formula  symmetry  system  method  result
Y3SbO7  Cmcm  wavelength: 193, thickness: 1000, diameter: 30, bias: 2, gap: HSE06, bands: semilocal  a photodiode's simulation (drift-diffusion, with HSE06's gap and AMSET on r2SCAN's bands)  PD bandwidth 6.93 GHz; quantum efficiency at a wavelength of 193 nm 100 %; product of 3 dB bandwidth and QE 6.93 GHz; saturation photocurrent density 2020.2 A/cm²
Zn<sub>16</sub>TiGe<sub>15</sub>As<sub>8</sub>P<sub>24</sub>  #1  wavelength: 850, thickness: 1000, diameter: 30, bias: 2, gap: own, bands: semilocal  a photodiode's simulation (drift-diffusion, with r2SCANh's gap and AMSET on r2SCAN's bands)  PD bandwidth 9.03 GHz; quantum efficiency at a wavelength of 850 nm 2 %; product of 3 dB bandwidth and QE 0.20 GHz; saturation photocurrent density 1507.0 A/cm²
In<sub>7</sub>SbSi<sub>8</sub>O<sub>28</sub>  #5  wavelength: 345, thickness: 1000, diameter: 30, bias: 2, gap: own, bands: semilocal  a photodiode's simulation (drift-diffusion, with r2SCANh's gap and AMSET on r2SCAN's bands)  PD bandwidth 0.14 GHz; quantum efficiency at a wavelength of 345 nm 32 %; product of 3 dB bandwidth and QE 0.05 GHz; saturation photocurrent density 54.4 A/cm²